Within GGA-PBEsol, Ga2YLaSi2 in No. 164 is found to have a lowest optical phonon frequency at Γ (imaginary shown as negative) of 63.23 cm-1, a phonon-induced electrical resistivity parallel to the basal plane at 300 K of 22.46 μΩ cm, a ρph(300 K) along c of 38.13 μΩ cm, a λ of 0.198 and an electron MFP at 300 K of 12.84 nm.
Within r2SCAN+D3(BJ), AcF2I in P-3m1 (-0.8% uniaxial strain along [1-100]) is found to have a lowest optical phonon frequency at Γ (imaginary shown as negative) of 34.30 cm-1.